First-principles data

At the DFT (LDA) level, Co2AuSn4 (R-3m) shows an average DOS within approximately ±0.4 eV of the Fermi level of 0.602 states/eV per atom.